compound & method & remark & result \\
\hline
amorphous Zn-In-O (cation ratio Zn:In = 73:27) & r2SCAN+rVV10 & a learned potential made the glass & density 5.884 g/cm³; Young's modulus 89.2 GPa; mean coordination of the cations 4.45; mean bond length 2.034 Å; formation energy -1.59 eV/atom \\
amorphous AlSiLaO$_x$ (Al:Si:La = 38:36:26) & DFT-r2SCAN & a learned potential made the glass & formation energy -3.227 eV/atom \\
amorphous Al-Ba-Si-O-N (cation ratio Al:Ba:Si = 43:32:25, N/(N+O) = 0.16) & DFT-r2SCAN & a learned potential made the glass & static dielectric constant 10.2 \\
amorphous AlSiO$_x$ (Al:Si = 52:48) & a learned potential & - & density 2.511 g/cm³; number density 74.85 atoms/nm³; mean coordination of the cations 4.155 \\
amorphous Ni–Al–Y–Ta (50 at.% Ni, 23 at.% Al, 22 at.% Y and 5 at.% Ta) & DFT-r2SCAN & a learned potential made the glass & density 6.673 g/cm³; mean coordination 11.7; mean bond length 2.796 Å; formation energy -0.390 eV/atom \\
amorphous Ta44Hf32Sr24 oxide & DFT-r2SCAN & a learned potential made the glass & static dielectric constant 16.6 \\
amorphous In–Te–Se (19 at.% In, 27 at.% Te and 54 at.% Se) & r2SCAN+rVV10 & a learned potential made the glass & density 5.388 g/cm³; Young's modulus 24.5 GPa; mean coordination 2.88; mean bond length 2.667 Å; formation energy -0.215 eV/atom \\
amorphous Y-Al-La-Sr-O-N (cation ratio Y:Al:La:Sr = 36:27:27:10, N/(N+O) = 0.2) & DFT-r2SCAN & a learned potential made the glass & static dielectric constant 17.5 \\
amorphous SiLiNaO$_x$ (Si:Li:Na = 71:17:12) & DFT-r2SCAN & a learned potential made the glass & static dielectric constant 5.30 \\
amorphous SiBC (atomic ratio Si:B:C = 21:34:45, ρ = 2.609 g/cm³) & r2SCAN with HSE06's shift & a learned potential made the glass; this method failed a lab check: refractive index & refractive index at 633 nm 2.921 \\
amorphous Al-Si-O-N (cation ratio Al:Si = 69:31, N/(N+O) = 0.32) & DFT-r2SCAN & a learned potential made the glass & static dielectric constant 8.92 \\
amorphous AlSrO$_x$ (Al:Sr = 59:41) & r2SCAN with HSE06's shift & a learned potential made the glass & theoretical Tauc gap 5.04 eV; refractive index at 633 nm 1.684 \\
amorphous Al42Mg34Ti16Hf8 oxide & r2SCAN with HSE06's shift & a learned potential made the glass & theoretical Tauc gap 4.79 eV; refractive index at 633 nm 1.824 \\
amorphous Si-Sr-O-N (cation ratio Si:Sr = 94:6, N/(N+O) = 0.53) & r2SCAN with HSE06's shift & a learned potential made the glass & theoretical Tauc gap 4.86 eV; refractive index at 633 nm 1.804 \\
amorphous TaBaTiWO$_x$ (Ta:Ba:Ti:W = 52:19:17:12) & DFT-r2SCAN & a learned potential made the glass & static dielectric constant 16.5 \\
amorphous Zr61Ti39 oxide & r2SCAN+rVV10 & a learned potential made the glass & density 4.986 g/cm³; Young's modulus 143 GPa; mean coordination of the cations 6.31; mean bond length 2.070 Å; formation energy -3.53 eV/atom \\
amorphous Si–Se (16 at.% Si and 84 at.% Se) & DFT-r2SCAN & a learned potential made the glass & static dielectric constant 6.60 \\
amorphous AlMgHfSiO$_x$ (Al:Mg:Hf:Si = 41:27:18:14) & DFT-r2SCAN & a learned potential made the glass & static dielectric constant 9.65 \\
amorphous TaTeO$_x$ (Ta:Te = 31:69) & r2SCAN with HSE06's shift & a learned potential made the glass & theoretical Tauc gap 3.65 eV; refractive index at 633 nm 2.168 \\
amorphous LaAlHfScO$_x$ (La:Al:Hf:Sc = 64:24:6:6) & r2SCAN+rVV10 & a learned potential made the glass & density 5.776 g/cm³; Young's modulus 85.9 GPa; mean coordination of the cations 6.01; mean bond length 2.323 Å; formation energy -3.61 eV/atom \\
amorphous Ge–Te (49 at.% Ge and 51 at.% Te) & DFT-r2SCAN & a learned potential made the glass & static dielectric constant 29.0 \\
amorphous B-Si-La-O-N (cation ratio B:Si:La = 49:28:23, N/(N+O) = 0.07) & DFT-r2SCAN & a learned potential made the glass & static dielectric constant 8.97 \\
amorphous Ge–Te–Se (35 at.% Ge, 44 at.% Te and 21 at.% Se) & r2SCAN with HSE06's shift & a learned potential made the glass & refractive index at 1550 nm 3.846 \\
amorphous Zn67Al25Ga8 oxide & DFT-r2SCAN & a learned potential made the glass & static dielectric constant 11.2 \\
amorphous InZnSiSnO$_x$ (In:Zn:Si:Sn = 54:34:6:6) & r2SCAN with HSE06's shift & a learned potential made the glass & refractive index at 633 nm 2.068 \\
amorphous Ga–Sb–Se–S (6 at.% Ga, 17 at.% Sb, 64.7 at.% Se and 12.3 at.% S) & a learned potential & - & density 4.548 g/cm³; number density 34.28 atoms/nm³ \\
amorphous SiSrBO$_x$ (Si:Sr:B = 38:38:24) & r2SCAN with HSE06's shift & a learned potential made the glass & theoretical Tauc gap 6.13 eV; refractive index at 633 nm 1.603 \\
amorphous Sn-Ga-In-O (cation ratio Sn:Ga:In = 48:32:20) & r2SCAN+rVV10 & a learned potential made the glass & density 6.335 g/cm³; Young's modulus 127 GPa; mean coordination of the cations 5.50; mean bond length 2.041 Å; formation energy -1.84 eV/atom \\
amorphous Ge–Se–S (15 at.% Ge, 64 at.% Se and 21 at.% S) & DFT-r2SCAN & a learned potential made the glass & static dielectric constant 6.85 \\
amorphous Si-La-O-N (cation ratio Si:La = 92:8, N/(N+O) = 0.65) & r2SCAN with HSE06's shift & a learned potential made the glass & refractive index at 633 nm 1.912 \\
amorphous SiAlZrO$_x$ (Si:Al:Zr = 51:37:12) & r2SCAN+rVV10 & a learned potential made the glass & density 2.948 g/cm³; Young's modulus 89.8 GPa; mean coordination of the cations 4.36; mean bond length 1.764 Å; formation energy -3.10 eV/atom \\
amorphous Y-Al-O-N (cation ratio Y:Al = 88:12, N/(N+O) = 0.48) & r2SCAN with HSE06's shift & a learned potential made the glass & theoretical Tauc gap 3.18 eV; refractive index at 633 nm 2.306 \\